DFT results

formula  system  theory  remark  result
amorphous indium gallium zinc oxide with an atomic ratio of In:Ga:Zn = 4:2:3  O atom (of a hydroxyl; neighbours Zn at 2.10 Å (which has 4 O), In at 2.16 Å (6 O), In at 2.25 Å (6 O); H at 0.989 Å; 0.99 Å from the defect) at interstitial H (charge +1; as a hydroxyl; nearest metals Zn at 2.4 Å, Zn at 2.5 Å, Ga at 2.6 Å, In at 2.7 Å and In at 2.8 Å), broadened by 1 eV, energy scale aligned to the experimental peak of ZnO  LAK with a full core hole on r²SCAN geometries  such values missed their lab check; a learned potential made the glass  X-ray absorption onset E<sub>onset</sub> at the O K edge (0.25 Mb criterion) 533.56 eV; center of gravity of the O K-edge absorption from 528 to 548 eV 539.45 eV; oxygen K-shell absorption peak energy E<sub>p</sub> (only peak) 538.6 eV
bare Ta(110) surface  O atom (in ORu; bonded to Ru, and to 2 Ta of the surface) of reacted RuO4 (split into ORu (on Ta) and 3 × O (on Ta)), surface coverage 0.81 nm⁻²  r²SCAN on r²SCAN+rVV10 geometries  other products may be lower  Bader charge on O in the ground state -1.09 e; q<sub>Bader</sub>(O) with the core hole (hole charge included) -0.74 e; Bader electrons gained by the adsorbate upon core-hole creation (overestimates the charge transfer) 0.74
Pt_4 cluster on β-Si<sub>3</sub>N<sub>4</sub>(10-10) with 4.5 NH<sub>2</sub> and 4.5 NH groups per nm²  without surface reaction  HSE06+D3(BJ)//r²SCAN+rVV10  the same calculation in r2SCAN+rVV10 missed its lab check; rests on an intact structure that is metastable against reacting with the surface; the flat form isn't level  energy of the heaped or upright form relative to the flat-lying form 0.15 eV
WS<sub>2</sub>  lattice S atom given an initial recoil energy, 2H polytype, 3-fold W-coordinated, 150-atom supercell at 0 K, r2SCAN+rVV10 lattice constants, recoil along [-0.18 -0.82 1 0.12], 50° from the nearest bond direction, impact parameter 0.8 Å to the W atom 3.9 Å ahead  r²SCAN molecular dynamics  not checked against measurements; an atom ends near the limit at which its site counts as vacant  E<sub>d</sub> (Frenkel defect, not necessarily of the primary knock-on atom) 11.4 eV